| Compound | Symmetry | Case | Theory | PBEsol band gap [eV] |
|---|---|---|---|---|
| Nb3AlC2 | P63/mmc | compare: elements | PBEsol | 0.00 |
| Heusler Au2ZrIn | Fm-3m | compare: mixture | PBEsol | 0.00 |
| Ti2NbO6 | P-31m | compare: mixture | PBEsol | 0.00 |